DFT results

When the thermal ALD cycle MoOF4 / purge / CH3OH / purge for Mo on Mo(110) (doses: 10 Pa for 2 s then 100 Pa for 10 s, with 5 s purges) is calculated with a mean-field microkinetic model on r²SCAN+rVV10//rev-vdW-DF2 (worse than guessing on published processes) (remark: this model missed its lab check; saturation is unsure, as dense layers rebuild the surface; no growth of Mo, with solid C favoured; that may be false, as this functional puts deposition too far uphill), the net Mo growth per cycle (400 °C) is 0.00 atoms/nm².
When gaseous Ti(OEt)4 (name: tetraethoxotitanium) is calculated with ωB97M-V//ωB97X-D3(BJ), the Ti 3d share of the extra electron's orbital in the relaxed anion is 81 %, the O 2p share of the extra electron's orbital in the relaxed anion is 8 %, the share of the extra electron's orbital in the relaxed anion that lies outside the free atoms' occupied shells is 8 % and the root-mean-square radius of the extra electron's orbital in the relaxed anion is 1.2 Å.
We ran LAK on r²SCAN geometries on an O atom (bonded to 2 Ga and 1 Zn; 3.52 Å from the defect) at an O vacancy holding one H (charge +1; as H on metal; the missing O was bonded to 2 Ga and 1 Zn; nearest metals Zn at 1.9 Å, Ga at 2.1 Å, Ga at 2.2 Å, Ga at 3.2 Å and Zn at 3.2 Å) in amorphous Ga-Zn-O with Ga:Zn = 1:1 (remark: such values missed their lab check; a learned potential made the glass) and found that its quadrupole coupling C_Q of ¹⁷O is 4.71 MHz.
We ran r²SCAN on an O atom (bonded to 1 In and 3 Zn; 2.87 Å from the defect) at interstitial H (charge -1; as a hydroxyl; nearest metals In at 2.5 Å, Zn at 2.7 Å, Zn at 2.7 Å, Zn at 2.7 Å and Zn at 2.7 Å) in amorphous InGaZnO_x (In/Ga/Zn molar ratio 1/1/4) (remark: such values missed their lab check; a learned potential made the glass; metals trap two of the electrons, and in HSE06 such forms are almost never as stable as charge +1; includes a lasting rearrangement of the glass) and found that its quadrupole coupling C_Q of ¹⁷O is -3.45 MHz and its field-gradient asymmetry η is 0.18.
We ran RPBE + transition-state theory with a kT/h prefactor on a Ga dangling bond with two As and one O back-bond near the Al2O3/Ga-terminated GaAs(001) interface (0.5 Å into the GaAs from interface 2, the lower cation-terminated (001) face of GaAs against Al2O3, total charge 0, reaction: Ga• + H2 → Ga-H + H) (remark: one path at one site in one model; the released atom ends up bonded, not free; not checked against measurements) and found that its log10 of the zero-point-corrected forward rate per second (at 125 °C) is 5.4, its log10 of the zero-point-corrected forward rate per second (at 400 °C) is 8.7, its log10 of the zero-point-corrected reverse rate per second (at 125 °C) is 10.2 and its log10 of the zero-point-corrected reverse rate per second (at 400 °C) is 11.6.
We ran r²SCAN+rVV10 on a pseudomorphic V film on fcc Co(111) and found that its lower principal misfit strain (positive if stretched) (against its own bcc (110)) is -16.7 %, its higher principal misfit strain (positive if stretched) (against its own bcc (110)) is 2.0 % and its biaxial misfit strain (positive if stretched) (against fcc (111) at the same volume per atom) is -6.5 %.
When the wet-etch step in which H3PO4 in water breaks the Si-N bond of the SiCN cluster model Si(NH2)3-N(CH3)SiH3 (3 extra explicit H2O, [etchant] = 1 M, associative pathway) is calculated with LC-ωPBE-D3(BJ)/SMD//B3LYP-D4 (remark: this method missed its lab check), the Gibbs energy of the third intermediate relative to the separated reactants (adduct, 25 °C) is -63.2 kJ/mol, the Gibbs energy of the fourth transition state relative to the separated reactants (Si-N breaks, 25 °C) is -36.7 kJ/mol and the Gibbs energy of the product complex relative to the separated reactants (25 °C) is -60.5 kJ/mol.
When a C atom (in C14H17Ru; bonded to H, 2 C and Ru; one of 4 alike) of reacted Ru(EtCp)2 (split into C14H17Ru (on Al and Ru) and H (on Ru)) on clean RuAl(110) slab (surface coverage 1.00 nm⁻²) is calculated with r²SCAN+rVV10 (remark: other products may be lower), the bond length C-H is 1.08 Å, the shortest bond length C-C is 1.44 Å, the longest bond length C-C is 1.47 Å, the bond length C-Ru is 2.27 Å and the height above the adsorbate-free surface's top heavy atom is 3.2 Å.
We ran r²SCAN on an O vacancy occupied by a single H atom in amorphous In-Ga-Zn-O (In:Ga:Zn = 5:1:6) (mean over sites, Fermi level at the conduction band minimum, against ½O2 and ½H2) (remark: a learned potential made the glass; not checked against measurements) and found that its formation energy (charge +1) is 2.62 eV.
When the etch step (*O)Si(CH3)3 + HCl(g) + H2O(g) → (*O)SiCl(CH3)2 + CH4(g) + H2O(g) (HCl replacing CH3, with H2O as the proton's relay) on trimethylsilylated α-cristobalite SiO2(101) with 2.4 OSiMe3 and 2.4 OH per nm² (cell area 1.63 nm²) is calculated with HSE06-D3(BJ)//r²SCAN+rVV10 (remark: not checked against measurements), the co-adsorption energy of both molecules before reaction (negative if bound) is -1.22 eV, the reaction energy (from the separated reactants to the separated products) is -1.24 eV, the reaction energy (from the separated reactants to the adsorbed products, before desorption) is -1.73 eV and the desorption energy of both gaseous products is 0.49 eV.
We ran r²SCAN-D4//PBE0-D3(BJ) on the gas-phase reaction WCl5Br → WCl5 + Br (remark: spin-orbit coupling is treated only roughly) and found that its bond dissociation enthalpy at 298 K is 174.7 kJ/mol.
We ran r²SCAN ΔSCF on Cl on S's site in 2H-WS2 [P63/mmc] (2H polytype, at the measured lattice, charge +1, atom: W with 5 S at 2.39 to 2.40 Å and 1 Cl at 2.47 Å, 2.5 Å from the defect) (remark: such values missed their lab check, which had only other elements) and found that its core-level W 4f binding-energy shift (relative to the perfect crystal) is 0.67 eV, its initial-state part of the W 4f shift (relative to the perfect crystal) is 0.71 eV and its final-state (screening) part of the W 4f shift (relative to the perfect crystal) is -0.04 eV.